DFT results

TiSnS4 (space group P2/m) was studied in r²SCAN+rVV10, where its absorption of a small sphere in water (400 to 700 nm) equals 11 μm²/μm³ and its absorption of a small sphere in water (700 to 1350 nm) equals 2.8 μm²/μm³.